Simulation summary

crystal	system	theory	remark	core-level O 1s binding-energy shift (relative to O bonded to C and Hf in gaseous Hf(OMe)4) [eV]
a-SiO2 with OH coverage of 4.1 nm⁻²	O atom (in C2H6HfO2; bonded to C and Hf; accepting an H bond from O; one of 2 alike) of the adsorbed product of the step O-H* + O-Hf(OMe)3* → (O)2Hf(OMe)2* + MeOH (earlier: Hf(OMe)4 monomer binds at O-H and loses OMe as MeOH), adsorbed at a surface density of 0.69 × 10¹⁴ per cm²	PBEsol ΔSCF on r2SCAN+rVV10 geometries	not checked against measurements; one small patch, and a learned potential made the glass; the surface is metastable, as it has a lower form; the product may have lower forms	0.57